| Formula | Case | Functional | Remark | Magnetic moment within the departing fragment's atomic spheres (at 20.8 fs) [μB] | Magnetic moment within the departing fragment's atomic spheres (at 43.3 fs) [μB] | Magnetic moment within the departing fragment's atomic spheres (at 71.8 fs) [μB] | Magnetic moment within the departing fragment's atomic spheres (at 103.3 fs) [μB] | Magnetic moment within the departing fragment's atomic spheres (at 140.8 fs) [μB] | Magnetic moment within the departing fragment's atomic spheres (at 184.3 fs) [μB] |
|---|---|---|---|---|---|---|---|---|---|
| rearranged form of amorphous HfO2 with F, then modified (added HF: 1.7 per nm²) | recoil ejection of HfF5 from the surface, HfF$_{5}$ (bridging ligands included) given a 10.25 eV kick normal to and out of the surface, 1 Hf-O and 4 F-Hf bonds to the surface, Hf lying 1.84 Å below the top atom, 1.19 nm² lateral cell, 0 K, one MD run, desorbing fragment = kicked atoms with retained ligands, minus any fragments that broke loose | r2SCAN molecular dynamics | may be off, as the trajectory didn't conserve energy well; a learned potential made the glass | 0.00 | 0.00 | 0.00 | 0.00 | 0.00 | 0.00 |